DFT results

Compound; Functional; Remark; Thermodynamic threshold (T = 0 K) [eV]
the gas-phase dissociative ionization e⁻ + VO(OH)2 → V(OH)2⁺ + O + 2 e⁻; CCSD(T)//ωB97X-D3(BJ); "not checked against measurements; some of this molecule's thresholds have a large triples correction"; 13.92